Computed values

[DFT-r2SCAN] In₃GaTe₃Se (space group Immm): density of states within about 0.2 eV of the Fermi level = 0.396 states/eV per atom
[DFT-PBE] Hf2ZrTiN4 (space group P2/m): shortest distance from N to its first shell of neighbours = 2.221 Å, longest distance from N to its first shell of neighbours = 2.275 Å
[BLYP] CaZnO₂ (space group P3m1): shear modulus (Hill average) = 24.86 GPa, Young's modulus (Hill average) = 67.94 GPa, elastic constant C11 = 121.0 GPa, elastic constant C12 = 66.82 GPa, elastic constant C13 = 67.67 GPa
[DFT-PBE] gamma′-Ni₃Al, at 16 GPa: volume = 10.6 Å³/atom